Formula & Space group & Case & Functional & Remark & Result \\
\hline
V$_3$W$_3$Si$_2$ & R32, No. 155 & - & DFT-r2SCAN & - & density 11.49 g/cm³; energy above competing phases -10 meV/atom; cohesive energy 6.31 eV/atom; states at Fermi level 0.37 per eV per atom \\
InGaS$_3$ & P6$_1$, No. 169 & - & HSE06 with spin-orbit coupling where it matters, at 300 K & - & density-of-states mass of the holes in HSE06 5.69 mₑ \\
ordered GeSe$_{0.25}$S$_{0.75}$ & P$\bar{1}$, No. 2 & - & r²SCAN+rVV10 & - & bulk modulus 30 GPa \\
Hg$_3$GeO$_4$ & P1, No. 1 & - & DD-r²SCANH with spin-orbit coupling & - & calculated band gap 3.33 eV \\
ordered Mg$_{0.8}$Hg$_{0.2}$S & R$\bar{3}$m, No. 166 & - & G0W0 from r²SCAN (with r²SCAN's spin-orbit coupling added) & - & calculated least direct gap by G0W0 with spin-orbit coupling 2.58 eV; calculated excess of the least direct gap over the band gap by G0W0 with spin-orbit coupling 0.50 eV \\
Li3Zn2F7 & Cmc21 & (100) surface & DFT-r2SCAN & - & surface energy 0.48 J/m2 \\
antiperovskite Ca$_3$BiN & - & - & a photodiode's simulation (drift-diffusion, with HSE06's gap and AMSET on r²SCAN's bands) & - & photodiode bandwidth 5.33 GHz; bandwidth-efficiency product 5.33 GHz; saturation current density 805.8 A/cm²; quantum efficiency at 355 nm 100 % \\
Mg$_2$Au & I4/mcm, No. 140 & (3 3 2) slab & DFT-r2SCAN & - & surface energy 0.92 J/m2 \\
fluorite-type CoSi$_2$ & Fm$\bar{3}$m, No. 225 & wavelength: 555, thickness: 200 & PBEsol, for the best-conducting or the mean polarisation & above a zero of ε1 at 1.78 eV that is too damped to count & energy of the lowest plasmon for the best-conducting or the mean polarisation 20.19 eV \\
CuGa3As2Te2 & C2 & - & DFT-r2SCAN & - & volume 25.1 Å³/atom \\
Dy$_2$AlGe & Amm2, No. 38 & - & DFT-r2SCAN & 4f moments left out & net magnetic moment 0.00 μB/atom \\
BiAlSeCl$_4$ & I$\bar{4}$, No. 82 & - & r²SCAN+rVV10 & - & density 3.82 g/cm³; energy above competing phases 5 meV/atom; cohesive energy 3.44 eV/atom \\
LaAgO$_2$ & R$\bar{3}$m, No. 166 & - & DFT-r2SCAN & - & bulk modulus 99 GPa \\
HgAu$_2$SiSe$_3$S & Cm, No. 8 & - & r²SCAN+rVV10 & - & formation energy -0.19 eV/atom \\
Hf$_8$C$_3$N$_2$ & C2/m, No. 12 & - & anisotropic Eliashberg theory in r²SCAN & - & superconducting temperature by anisotropic Eliashberg theory in r2SCAN 0.1 K \\
Ba$_4$In$_6$O$_{13}$ & Iba2, No. 45 & - & strained cells' stresses (r²SCAN) & - & longitudinal modulus, as AMSET was given it 181 GPa \\
LaCuAl3 & I4mm & - & DFT-r2SCAN & - & density 4.80 g/cm³; energy above competing phases -31 meV/atom; cohesive energy 4.23 eV/atom; states at Fermi level 0.27 per eV per atom \\
As4Se5 & P21 & - & DFT-r2SCAN & - & formation energy -0.10 eV/atom \\
pseudobrookite-type Sc$_2$TiO$_5$ & - & (1 1 0) slab & DFT-r2SCAN & - & surface energy 0.88 J/m2 \\
CuHg2Te3 & Imm2 & (100) surface & r²SCAN+rVV10 & - & surface energy 0.39 J/m2 \\
Pr9Ga4 & I4/m & - & DFT-r2SCAN & 4f moments left out & net magnetic moment 0.00 μB/atom \\
Li$_5$Cu$_2$Fe$_5$O$_{12}$ & C2, No. 5 & - & r²SCAN+U+rVV10 & - & density 4.79 g/cm³; energy above competing phases 36 meV/atom \\
NbMoS4 & P-6m2 & - & DFT-r2SCAN & - & width of the clear window above the lowest plasmon 0.28 eV; width of the hyperbolic range of photon energy 0.29 eV; chroma C* 7; lightness L* 67; redness a* -4; yellowness b* -6 \\
IrSb2 & P21/c & - & G0W0 from r²SCAN (with r²SCAN's spin-orbit coupling added) & - & calculated least direct gap by G0W0 with spin-orbit coupling 1.05 eV; calculated excess of the least direct gap over the band gap by G0W0 with spin-orbit coupling 0.20 eV \\
RbY3S4 & R-3m & (01-18) surface & DFT-r2SCAN & - & surface energy 0.51 J/m2 \\
Cd$_3$BeS$_4$ & Pmn2$_1$, No. 31 & - & DFT-r2SCAN & - & density 4.46 g/cm³; energy above competing phases 23 meV/atom; cohesive energy 3.24 eV/atom \\
CaCu2O4 & I41/a & temperature: 300 & DFT-HSE06 & - & lattice thermal conductivity along c at 300 K by the Boltzmann equation in HSE06 18.65 W/(m K) \\
ThOs$_2$Ge$_2$ & I4/mmm, No. 139 & - & r²SCAN, from the optical spectrum & - & plasma energy of the free electrons 4.25 eV \\
AgRhTe$_4$ & P2/m, No. 10 & - & DFT-r2SCAN & - & formation energy -0.24 eV/atom \\
MgFeGe & P4/nmm, No. 129 & - & Meep, on r²SCAN & - & wire-grid extinction ratio at 365 nm 31.1 dB; wire-grid transmittance at 365 nm 65 % \\
Lu$_2$UO$_6$ & P2/c, No. 13 & temperature: 900, bands: hse06, carriers: electrons, doping: 19 & strained cells' stresses (r²SCAN) & - & longitudinal modulus, as AMSET was given it 265 GPa \\
Bi$_2$MnScO$_6$ & C2/c, No. 15 & (1 1 1) slab & DFT-r2SCAN & - & surface energy 0.80 J/m2 \\